Q: What does HSE06 give for Ti2RuNiAl2 in P-6m2?
A: The density of electronic states g(E) within roughly 0.2 eV on either side of the Fermi level is 0.501 states/eV per atom.

Q: What does HSE06 give for tetragonal MgTiGa2 in P4/mmm?
A: The density of electronic states g(E) within roughly 0.2 eV on either side of the Fermi level is 0.277 states/eV per atom, the avg. Fermi velocity v_F is 6.930 10⁵ m/s, the Hill shear modulus is 68.88 GPa, the Young's modulus (Voigt–Reuss–Hill average) is 165.9 GPa, the C11 is 185.4 GPa and the C12 is 32.76 GPa.

Q: What does HSE06 give for tetragonal Sc3Cu2Zn in P4/mmm (-1% uniaxial strain along [110])?
A: The density of electronic states g(E) within roughly 0.2 eV on either side of the Fermi level is 0.497 states/eV per atom, the E(ε) − E(0) is 0.611 meV per atom and the uniaxial stress (tension positive) is -1.263 GPa.

Q: What does HSE06 give for CaCu5-type SrPt5 (+1.2% biaxial strain in the (10-10) plane)?
A: The density of electronic states g(E) within roughly 0.2 eV on either side of the Fermi level is 0.475 states/eV per atom, the E(ε) − E(0) is 5.035 meV per atom and the average in-plane stress (σ_xx + σ_yy)/2 (tensile > 0) is 3.543 GPa.

Task: estimate the HSE12s result for MnP-type NiSi in Pnma (+1.5% biaxial strain in the (001) plane) (remark: doubtful: it relaxed to a cell whose proportions differ from the given one's by over 8%).
Answer: density of electronic states g(E) within roughly 0.2 eV on either side of the Fermi level 0.198 states/eV per atom, E(ε) − E(0) 5.364 meV per atom and average in-plane stress (σ_xx + σ_yy)/2 (tensile > 0) 4.721 GPa

Task: estimate the WC result for tetragonal CaPtGaAl2 in I4mm.
Answer: density of electronic states g(E) within roughly 0.2 eV on either side of the Fermi level 0.409 states/eV per atom

Q: What does LAK give for SrRuRhP2 in I-4m2?
A: The density of electronic states g(E) within roughly 0.2 eV on either side of the Fermi level is 0.293 states/eV per atom.

Task: estimate the SG4 result for NbPt in Pmma (-0.8% uniaxial strain along [001]).
Answer: density of electronic states g(E) within roughly 0.2 eV on either side of the Fermi level 0.820 states/eV per atom, avg. Fermi velocity v_F 4.181 10⁵ m/s, E(ε) − E(0) 1.161 meV per atom and uniaxial stress (tension positive) -2.813 GPa

Task: estimate the WC result for TaCu in Cmcm.
Answer: density of electronic states g(E) within roughly 0.2 eV on either side of the Fermi level 0.686 states/eV per atom and avg. Fermi velocity v_F 4.035 10⁵ m/s

Q: What does HISS give for tetragonal CsF2 in I4/mmm?
A: The density of electronic states g(E) within roughly 0.2 eV on either side of the Fermi level is 0.354 states/eV per atom and the avg. Fermi velocity v_F is 6.463 10⁵ m/s.

Task: estimate the r2SCAN result for monoclinic IrAl in Pm (on the lattice of AgAl) (remark: doubtful: the average over energy may be far from the value at the Fermi level itself, and can even change the other way).
Answer: density of electronic states g(E) within roughly 0.2 eV on either side of the Fermi level 0.352 states/eV per atom

Task: estimate the r2SCAN result for hexagonal AgHfZn4 in P6/mmm.
Answer: density of electronic states g(E) within roughly 0.2 eV on either side of the Fermi level 0.375 states/eV per atom, Drude plasma energy ħω_p averaged over directions 5.756 eV, in-plane Drude plasma frequency 5.124 eV, Drude plasma energy ħω_p along the c axis 6.846 eV, ρ × λ (directional average) 11.62 10⁻¹⁶ Ω m² and ρ_0λ within the basal plane 13.91 10⁻¹⁶ Ω m²

Q: What does r²SCAN-L give for tetragonal RhAg3Zn4 in P4/mmm?
A: The density of electronic states g(E) within roughly 0.2 eV on either side of the Fermi level is 0.264 states/eV per atom.

Q: What does PBEsol give for cubic NiSb2 in Fm-3m?
A: The density of electronic states g(E) within roughly 0.2 eV on either side of the Fermi level is 0.342 states/eV per atom, the avg. Fermi velocity v_F is 5.813 10⁵ m/s, the Hill shear modulus is 24.21 GPa, the Young's modulus (Voigt–Reuss–Hill average) is 67.09 GPa, the C11 is 178.5 GPa and the C12 is 57.03 GPa.

Q: What does HSE06 give for hexagonal Ni5In in P-62m (on the lattice of Cu5In) (remark: doubtful: the cell isn't fully relaxed)?
A: The density of electronic states g(E) within roughly 0.2 eV on either side of the Fermi level is 0.370 states/eV per atom, the spin polarization ratio near the Fermi energy is -31.88 % and the largest atomic spin magnetic moment is 0.916 Bohr magnetons.

Q: What does BEEF-vdW give for YZr5Al4 in P4/mmm (remark: doubtful: the average over energy may be far from the value at the Fermi level itself, and can even change the other way)?
A: The density of electronic states g(E) within roughly 0.2 eV on either side of the Fermi level is 0.967 states/eV per atom.

Task: estimate the optB88-vdW result for trigonal Hf3S2Se3Te in P3m1 (-2.4% biaxial strain in the (0001) plane).
Answer: density of electronic states g(E) within roughly 0.2 eV on either side of the Fermi level 0.177 states/eV per atom

Q: What does vdW-DF-cx give for rhombohedral B3AlAsSb3 in R3m (on the lattice of B3AlPSb3)?
A: The density of electronic states g(E) within roughly 0.2 eV on either side of the Fermi level is 0.176 states/eV per atom.

Q: What does r2SCAN give for cubic Ru7Al in Fm-3m?
A: The density of electronic states g(E) within roughly 0.2 eV on either side of the Fermi level is 1.119 states/eV per atom.

Q: What does MS-PBEl give for tetragonal HfRu2As2 in I4/mmm (on the lattice of HfRu2P2)?
A: The density of electronic states g(E) within roughly 0.2 eV on either side of the Fermi level is 0.325 states/eV per atom.

Task: estimate the SCAN result for hexagonal Zn3Al in P-6m2.
Answer: density of electronic states g(E) within roughly 0.2 eV on either side of the Fermi level 0.353 states/eV per atom

Task: estimate the MS2 result for NbMoSi in P-62m.
Answer: density of electronic states g(E) within roughly 0.2 eV on either side of the Fermi level 0.371 states/eV per atom

Task: estimate the LDA result for orthorhombic AlBNP in Pmm2 (+2.4% uniaxial strain along [001], other dimensions held).
Answer: density of electronic states g(E) within roughly 0.2 eV on either side of the Fermi level 0.181 states/eV per atom, avg. Fermi velocity v_F 8.116 10⁵ m/s, E(ε) − E(0) 5.396 meV per atom and uniaxial stress (tension positive) 6.426 GPa

Task: estimate the r²SCAN+rVV10 result for tetragonal NiAuSn in I4/mmm (-1.5% uniaxial strain along [100]).
Answer: density of electronic states g(E) within roughly 0.2 eV on either side of the Fermi level 0.625 states/eV per atom, E(ε) − E(0) 1.267 meV per atom and uniaxial stress (tension positive) -1.544 GPa

Task: estimate the PBEsol result for CuBiOTe in P4/nmm (+1.5% uniaxial strain along [100], other dimensions held).
Answer: density of electronic states g(E) within roughly 0.2 eV on either side of the Fermi level 0.108 states/eV per atom, E(ε) − E(0) 1.727 meV per atom and uniaxial stress (tension positive) 1.929 GPa

Task: estimate the PBEsol result for tetragonal LaNi2P2 in I4/mmm (+1% biaxial strain in the (001) plane).
Answer: density of electronic states g(E) within roughly 0.2 eV on either side of the Fermi level 0.378 states/eV per atom, Drude plasma energy ħω_p averaged over directions 4.109 eV, in-plane Drude plasma frequency 3.903 eV, Drude plasma energy ħω_p along the c axis 4.494 eV, ρ × λ (directional average) 14.82 10⁻¹⁶ Ω m² and ρ_0λ within the basal plane 16.48 10⁻¹⁶ Ω m²

Q: What does PBEsol give for Nb3Ru4Ir in I4/mmm?
A: The density of electronic states g(E) within roughly 0.2 eV on either side of the Fermi level is 1.085 states/eV per atom, the Hill shear modulus is 101.5 GPa, the Young's modulus (Voigt–Reuss–Hill average) is 269.9 GPa, the C11 is 352.2 GPa, the C12 is 221.4 GPa and the C13 is 219.4 GPa.

Task: estimate the GW (G₀W₀@PBE) result for B2 VRu (+3% biaxial strain in the (110) plane).
Answer: density of electronic states g(E) within roughly 0.2 eV on either side of the Fermi level 1.806 states/eV per atom and avg. Fermi velocity v_F 2.528 10⁵ m/s

Q: What does HSE06 give for tetragonal V6WMo in P4/mmm?
A: The density of electronic states g(E) within roughly 0.2 eV on either side of the Fermi level is 1.126 states/eV per atom.

Task: estimate the HSE06 result for tetragonal AgLaCu in P4/nmm (on the lattice of MgLaCu).
Answer: density of electronic states g(E) within roughly 0.2 eV on either side of the Fermi level 0.695 states/eV per atom

Q: What does rev-vdW-DF2 give for orthorhombic Hf2RuN3 in Immm (on the lattice of Hf2NbN3)?
A: The density of electronic states g(E) within roughly 0.2 eV on either side of the Fermi level is 0.267 states/eV per atom.

Q: What does r2SCAN give for orthorhombic Gd2Co2Si5Ge in Amm2?
A: The density of electronic states g(E) within roughly 0.2 eV on either side of the Fermi level is 0.283 states/eV per atom, the spin polarization ratio near the Fermi energy is -0.01 % and the largest atomic spin magnetic moment is 7.054 Bohr magnetons.